| Formula | Space group | System | Theory | Remark | Result |
|---|---|---|---|---|---|
| Na3VTe4 | P-43m, cubic | - | DFT (r2SCAN) | - | hole mass (harmonic mean over directions) 2.319 m_e |
| SnPb3SSe3 | I4mm, tetragonal | - | BLYP | - | hole mass (harmonic mean over directions) 0.278 m_e; median energy of the optical transitions 2.517 eV |
| Hf2N2Se | Immm, orthorhombic | - | vdW-DF3-opt1 | - | hole mass (harmonic mean over directions) 0.372 m_e; energy relative to the P63/mmc structure 71.08 meV/atom |
| HfZr2SiC4 | P3m1, trigonal | 2.5 GPa | TASK | doubtful | hole mass (harmonic mean over directions) 1.025 m_e |